r2SCAN+U predicts that Br4 Li2 Ni1 (Cmmm, No. 65) has a maximum spin moment within an atomic sphere of 1.64 μ_B.
r2SCAN predicts that Au8 Hf1 Zn2 (C2/m, No. 12) has an abs(C_Q) for Zn of 5.31 MHz and a highest Zn NQR frequency of 1.59 MHz.
r2SCAN predicts that Al1 Ga2 Ge2 Ir1 Sc3 (Amm2, No. 38) has a G of 77.0 GPa, an elastic modulus of 189 GPa, a Poisson ratio of 0.22, a theoretical density of 6.79 g/cm^3, a bulk modulus of 114 GPa and a universal anisotropy of 0.15.
r2SCAN+rVV10 predicts that InSbTe3 (R3m) has an In 5s orbital occupancy per atom of 1.1, a band center ε_5s − E_VBM of occupied In states of -5.97 eV, an In 5p orbital occupancy per atom of 1.8, a Sb 5s orbital occupancy per atom of 1.9, a band center ε_5s − E_VBM of occupied Sb states of -9.09 eV and a Sb 5p orbital occupancy per atom of 2.8.
r2SCAN+rVV10 predicts that Br4 Pu1 Sr1 (R-3m, No. 166) has a V/N of 32 Å³ per atom.
r2SCAN+rVV10 gives Br8 Hg2 K1 Rh1 (P-1, No. 2) a calculated electronic band gap of 1.8 eV.
r2SCAN predicts that Ga2 Na2 O2 S1 Se1 (Pm, No. 6) has a b-axis hole mass m_h,b of 0.27 m0, a hole band mass in a direction inclined at 6° to [100] of 5.9 m0 and a hole effective mass at 6° from the c* axis of 8.9 m0.
r2SCAN+rVV10 predicts that Cu1 Hg1 In1 Te3 (Cm, No. 8) has an abs(C_Q) for In of 84.2 MHz and a highest In NQR frequency of 13.3 MHz.
r2SCAN predicts that Ge2 La2 Ni1 Pd1 (P-6m2, No. 187) has a formation energy of -0.9 eV atom⁻¹.
r2SCAN+U gives Mn4 O7 (P-1, No. 2) a formation energy of -1.9 eV atom⁻¹.
r2SCAN predicts that La3 Sn2 Zn4 (C2/m, No. 12) has an interband contribution to ε_2 at 3 eV of 12 and an interband contribution to ε_2 at 5 eV of 9.4.
r2SCAN+rVV10 gives C14H11NO4S (P-1, No. 2) a mean Bader basin volume V_Bader of C of 10.2 Å^3, a mean Bader basin volume V_Bader of H of 6.5 Å^3, a mean Bader basin volume V_Bader of O of 16.9 Å^3, a mean Bader basin volume V_Bader of N of 16.9 Å^3 and a mean Bader basin volume V_Bader of S of 5.9 Å^3.
r2SCAN gives CsCaRhF6 (Imma) an electron effective mass along the a axis of 0.67 m0, a conduction-band effective mass along c of 16 m0 and a b-axis electron effective mass of 29 m0.
r2SCAN predicts that Ti2AlSn (P4/mmm) has an interband contribution to ε_2 at 3 eV of 12 and an interband contribution to ε_2 at 5 eV of 13.
r2SCAN gives Ru2ZrSi (Cmcm) an interband contribution to ε_2 at 0.5 eV of 29, an interband contribution to ε_2 at 0.75 eV of 20, an interband contribution to ε_2 at 1 eV of 23, an interband contribution to ε_2 at 1.25 eV of 25, an interband contribution to ε_2 at 1.5 eV of 23 and an interband contribution to ε_2 at 2 eV of 28.
r2SCAN predicts that B3 H12 Na1 Zn1 (P2_1/c, No. 14) has a mean Bader basin volume V_Bader of Na of 10.0 Å^3, a mean Bader basin volume V_Bader of Zn of 12.3 Å^3, a mean Bader basin volume V_Bader of B of 3.9 Å^3 and a mean Bader basin volume V_Bader of H of 10.6 Å^3.